Calculations on thermal ALD of NiSi on Ni/Si-terminated NiSi(010) (axes b < a < c) from Ni(tmeda)Cl2, then SiHCl3, then H2 (doses: 10 Pa for 2 s then 100 Pa for 10 s then 100 Pa for 10 s, with 5 s purges, tmeda: tetramethylethylenediamine) with a mean-field microkinetic model on optB88-vdW//rev-vdW-DF2 (worse than guessing on published processes) (remark: this model missed its lab check; growth from the precursor alone may be false; the model has no sink for the precursor's carbon, so any that stays limits growth; some by-products' volatility is assumed; saturation is unsure, as dense layers rebuild the surface; self-limited growth, off the film's composition; the amount may depend on the film's assumed reach) yield a net Ni GPC at 300 °C of 6.3 atoms/nm², a net Si GPC at 300 °C of 3.2 atoms/nm², a net Ni GPC at 400 °C of 9.1 atoms/nm² and a net Si GPC at 400 °C of 4.6 atoms/nm².
Calculations on thermal Ni2Si ALD with Ni(CO)4 as the precursor followed by SiHCl3 and then H2 as co-reactants on the Ni-terminated (100) face of δ-Ni2Si (b axis shortest, c axis longest) (doses: 10 Pa for 2 s then 100 Pa for 10 s then 100 Pa for 10 s, with 5 s purges) with a mean-field microkinetic model on rev-vdW-DF2 (worse than guessing on published processes) (remark: this model missed its lab check; growth from the precursor alone may be false; the model has no sink for the precursor's carbon, so any that stays limits growth; unlimited, CVD-like growth from an endless supply of gas, off the film's composition, with solid SiO2 favoured) yield a net Ni GPC at 100 °C of 1600 atoms/nm² and a net Si GPC at 100 °C of 0.11 atoms/nm².
Calculations on the three-step Cp2Ni/NH3/H2 thermal ALD process for Ni on a Ni(111) surface (doses: 10 Pa for 2 s then 100 Pa for 10 s then 100 Pa for 10 s, with 5 s purges) with a mean-field microkinetic model on rev-vdW-DF2 (worse than guessing on published processes) (remark: this model missed its lab check; the model has no sink for the precursor's carbon, so any that stays limits growth; self-limited growth, with solid C favoured; not yet steady) yield a net Ni GPC at 100 °C of 0.16 atoms/nm².